Crystal, Case, Theory, Remark, Energy from the +2/+1 transition level up to the amorphous HfO2 CBM [eV]
N on O's site near the interface of amorphous HfO2 on amorphous In3GaZn2O8, "0.5 Å into the amorphous HfO2 from interface 1, at a site bonded to 2 Hf + 1 In + 1 Zn", hybrid DFT (HSE06), one site in one model; a metastable level; includes a wider rearrangement of the stack; not converged with the cell's size; this method missed its lab check, 3.80